Calculated properties

compound  symmetry  case  theory  remark  formation energy [eV]
O12 U1 Y6  R-3  neutral yttrium vacancy (V(Y)), relative to the pure elements, supercell of 38 atoms  GAM  doubtful: it includes the strain energy of another functional's geometry  12.1
C4 Hf2 Nb1 Ta1  R-3m  neutral tantalum vacancy (V(Ta)), relative to the pure elements, supercell of 32 atoms  SOGGA11  doubtful: it includes the strain energy of another functional's geometry  7.5
In5Ga3Te8  I4/mmm  neutral Te-on-Ga antisite (site 1 of 2), 32-atom cell, from the pure elements  PET-OMat-S (machine-learned potential)  -  0.4
Ba4 Ga1 O1  Pmn21  neutral barium vacancy (V(Ba)) (13-fold site), relative to the pure elements, supercell of 24 atoms  r²SCAN  doubtful: a label or description may not fit the structure that was computed  0.6